Calculated properties

amorphous InGaZnO₄ with a low mass density of 5.24 g cm⁻³, O atom (bonded to 1 In and 2 Zn; to 1 In and 3 Zn without the defect; 3.22 Å from the defect) at interstitial H (charge -1; as a hydroxyl; nearest metals Zn at 2.4 Å, Zn at 2.4 Å, Ga at 2.7 Å, In at 3.0 Å and Zn at 3.4 Å) | LAK on r2SCAN geometries (remark: such values missed their lab check; a learned potential made the glass; metals trap two of the electrons, and in HSE06 such forms are almost never as stable as charge +1; includes a lasting rearrangement of the glass) | NQCC C_Q for ¹⁷O: 3.26 MHz
amorphous In-Ga-Zn oxide (In:Ga:Zn = 2:1:1), O atom (bonded to 1 In, 1 Ga and 2 Zn; 3.46 Å from the defect) at an O vacancy (charge +2; the missing O was bonded to 3 In and 1 Zn; nearest metals In at 2.2 Å, In at 2.6 Å, Zn at 2.7 Å, In at 2.7 Å and In at 3.3 Å) | r2SCAN (remark: such values missed their lab check; a learned potential made the glass; includes a lasting rearrangement of the glass) | NQCC C_Q for ¹⁷O: 3.78 MHz | asymmetry ηQ of the quadrupole coupling tensor: 0.78
amorphous InGaZnO_x (In/Ga/Zn molar ratio 4/2/3), O atom (neighbours Ga at 1.86 Å (which has 4 O), Zn at 1.92 Å (4 O), Zn at 2.05 Å (5 O); 2.64 Å from the defect) at an O vacancy holding one H (charge -1; as H on metal; the missing O was bonded to 1 In, 1 Ga and 1 Zn; nearest metals Zn at 1.8 Å, In at 1.8 Å, In at 2.8 Å, In at 2.9 Å and Ga at 3.1 Å) | LAK on r2SCAN geometries (remark: such values missed their lab check; a learned potential made the glass; metals trap two of the electrons, and in HSE06 such forms are almost never as stable as charge +1; the sign means little, as η is near 1) | NQCC C_Q for ¹⁷O: 5.09 MHz | asymmetry ηQ of the quadrupole coupling tensor: 0.91